Calculated properties

crystal & symmetry & functional & length of lattice vector a [angstrom] & cell parameter along the b axis [angstrom] & c [angstrom] & conventional unit cell angle β [degrees] \\
\hline
Ti$_7$MnK$_3$O$_{17}$ & No. 8 & PBE+U & 15.88 & 3.839 & 12.23 & 96.80 \\